First-principles data

[rev-vdW-DF2] OH on Rh(211) with 2.8 preadsorbed CH2CHCH2 per nm², A = 1.07 nm² (remark: this method missed its lab check on clean surfaces): formation energy (against H2O(g) and H2(g)) = -0.25 eV, change in adsorption energy from the clean surface (positive if weaker) = 0.33 eV
[rev-vdW-DF2] CH2CCHC adsorbed on Ir(111) already carrying 3.9 N adatoms per square nanometre, A = 1.03 nm² (remark: this method missed its lab check on clean surfaces): formation energy (against CH4(g) and H2(g)) = 4.38 eV, change in adsorption energy from the clean surface (positive if weaker) = 0.82 eV
[HSE06+D3(BJ)] near-interfacial H_i defect in the a-HfO2/single-layer WSe2 heterostructure, 0.3 Å into the monolayer WSe2 from interface 2, bonded to 1 O at charge +1, bonded to 1 Se at charge -1, Fermi level at the VBM of monolayer WSe2, against H2 molecules (remark: one site in one model; not checked against measurements): formation energy (charge 0) = 1.84 eV, formation energy (charge -1) = 3.07 eV
[HISS] interstitial H atom near the interface of Al2SiO5 with GaN(0001), 5.1 Å into the GaN from interface 2, the N face, (000-1), of GaN against Al2SiO5, bonded to 1 N at charge +1, bonded to 3 Ga at charge -1, Fermi level at the VBM of GaN, against H2 molecules (remark: one site in one model; not checked against measurements): formation energy (charge +1) = -1.99 eV, formation energy (charge 0) = 3.14 eV, formation energy (charge -1) = 5.51 eV
[r2SCAN] interstitial O near the interface of HfO2 on GaN(0001), 0.3 Å into the GaN from interface 1, the Ga face, (0001), of GaN against HfO2, bonded to 1 Ga + 1 N at charge 0, bonded to 1 Ga + 2 Hf at charge -2, Fermi level at the VBM of GaN, against O2 molecules (remark: one site in one model; the defect moves or rebonds away from this site; its depth differs with its charge; not checked against measurements): formation energy (charge -1) = 1.40 eV, formation energy (charge -2) = 1.50 eV
[HSE06] Ga vacancy near the Si3N4/Al0.25Ga0.75N interface, polar faces, 3.2 Å into the Al0.25Ga0.75N from interface 1, the metal face, (0001), of Al0.25Ga0.75N against Si3N4, at a site bonded to 4 N, Fermi level at the VBM of Al0.25Ga0.75N, against α-Ga (remark: one site in one model; the defect moves or rebonds away from this site; includes a wider rearrangement of the stack; a hybrid's energy for a metal is a doubtful reference; not checked against measurements): formation energy (charge +2) = 5.55 eV
[r2SCAN] vacancy on the Si site near the SiO2-on-4H-SiC(1-100) interface, 2.8 Å into the 4H-SiC from interface 1, at a site bonded to 4 C, Fermi level at the VBM of 4H-SiC, against Si (remark: one site in one model; the defect moves or rebonds away from this site; not checked against measurements): formation energy (charge +2) = 4.98 eV, formation energy (charge +1) = 5.76 eV, formation energy (charge 0) = 7.43 eV
[r2SCAN+rVV10//rev-vdW-DF2] ZrBr adsorbed on Si-terminated ZrSi2(021) (axes c < a < b) (remark: the same calculation in rev-vdW-DF2 missed its lab check): formation energy (against Zr(s), HBr(g) and H2(g)) = -3.04 eV
[optB88-vdW//rev-vdW-DF2] CH2 adsorbed on (110)-oriented molybdenum after prior adsorption of 2.3 C₅H₅ groups per nm², A = 1.75 nm² (remark: the same calculation in rev-vdW-DF2 missed its lab check on clean surfaces): formation energy (against CH4(g) and H2(g)) = 0.25 eV